- TiRa4As4 in P-43n, cubic: the study of doping limits (r2SCAN+rVV10, against HSE06's band edges) E_CBM − E_pin for n-type doping 0.04 eV, lowest Fermi level attainable by p-type doping, referenced to the VBM -0.10 eV
- Hf2ZrN2 in R-3m, (01-15) surface: r2SCAN DFT-r2SCAN adsorption energy of atomic fluorine -3.098 eV
- HfSc5C4(4 0 1) slab in C2/m, monoclinic: r2SCAN+rVV10 surface energy σ 1.7 J/m^2
- KLaSiS4 in P21: r2SCAN, without spin-orbit coupling, over all directions CBM effective mass 1.77 m0
- Gd4C2I5 in C2/m: HSE06 theoretical energy band gap 0.0 eV
- Er2CI2 in P-3m1, trigonal: HSE06 (remark: 4f moments left out) net magnetization 0.0 Bohr magnetons per atom
- CoFe7 in Im-3m, cubic, neutral Co vacancy: r2SCAN change in net magnetic moment per vacancy -1.07 Bohr magnetons
- Al2InPd5(1 1 4) slab in I4/mmm, tetragonal: r2SCAN workfunction 4.7 eV
- BiYCaSrO6 in P21, monoclinic: G0W0 from r2SCAN (with r2SCAN's spin-orbit coupling added) smallest direct bandgap in single-shot GW (G₀W₀) with spin–orbit effects 4.60 eV, theoretical minimum direct gap minus fundamental gap from G0W0 with spin-orbit coupling 0.15 eV
- ordered Ga0.5Al0.5Sb in R3m, rhombohedral: QSGW with the vertex QP energy gap at the vertex-corrected QSGW level 1.19 eV, minimum direct band gap from QSGW with vertex corrections 1.19 eV
- Cd2SrCl6 in Pbcn, orthorhombic: r2SCAN theoretical E_g^dir 3.78 eV
- B20 MnSi in P213, (100) surface: RPBE DFT (RPBE) adsorption energy for H* -0.11 eV, DFT (RPBE) adsorption energy for Cl* -1.01 eV, difference in energy of adsorption (H minus Cl) at the GGA-RPBE level 0.90 eV
- Al8Cu4Nd in I4/mmm, tetragonal: r2SCAN crystallographic density D_x 5.15 g/cm3, energy relative to the most stable decomposition products -3 meV per atom, DOS(E_F) 0.24 per eV per atom
- AlSc3O6 in R-3, rhombohedral, neutral O vacancy: r2SCANh change in net magnetic moment per vacancy 0.00 Bohr magnetons
- WV7Ca12O32 in P1, triclinic: PBE0 theoretical energy band gap 3.1 eV
- V2TiB6(11-21) slab in P6/mmm, hexagonal: r2SCAN workfunction 4.5 eV
- Al8Cu4Hf(1 0 0) slab in I4/mmm, tetragonal: RPBE DFT (RPBE) adsorption energy for N* -1.13 eV
- BiSb7Te12 in C2/m, monoclinic: r2SCAN B_0 22 GPa
- β-OsP4, start: r²SCAN: G0W0 from r2SCAN smallest direct energy gap from single-shot GW with r²SCAN orbitals and eigenvalues 2.00 eV, minimum direct gap minus fundamental gap from G0W0 on top of r2SCAN 0.17 eV [measured: band gap 0.6 eV (h, triclinic, powder, 450 to 500 K, thermal gap, twice the resistivity activation energy, resistivity vs temperature)]
- Zr2Hf3N4 in C2/m, monoclinic, B in an interstitial position: r2SCAN B binding energy (one added atom) 1.54 eV, volume change on inserting one B atom 5.4 Å3, total magnetic moment of the cell with one extra B atom relative to the pristine cell 0.00 Bohr magnetons
- WZrSi in Pnma, orthorhombic: RPBE DFT (RPBE) adsorption energy for O* -2.37 eV, DFT (RPBE) adsorption energy for C* 0.95 eV, difference in energy of adsorption (C minus O) at the GGA-RPBE level 3.319 eV
- Ir3Ru4 in P63/mmc, hexagonal, spin polarisation off: r2SCAN crystallographic density D_x 16.86 g/cm3, cohesive energy 6.69 eV atom⁻¹, DOS(E_F) 0.809 per eV per atom
- Nb6SrKRbCl18 in R3, rhombohedral: HSE06 theoretical E_g^dir 1.65 eV, theoretical fundamental gap including spin–orbit effects 1.63 eV, crystallographic density D_x 3.40 g/cm3, energy relative to the most stable decomposition products 0 meV per atom
- Co2As2O5 in P-1: r2SCAN+U crystallographic density D_x 4.76 g/cm3